Computed values

Compound & System & Method & O 2p share of the orbital emptied by vertical ionization [%] & C 2p share of the orbital emptied by vertical ionization [%] & Cl 3p share of the orbital emptied by vertical ionization [%] & Root-mean-square radius of the orbital emptied by vertical ionization [Å] \\
\hline
gaseous SbCl2(OiPr) & name: dichloro(isopropoxo)antimony & ωB97M-V//ωB97X-D3(BJ) & 62 & 22 & 8 & 1.7 \\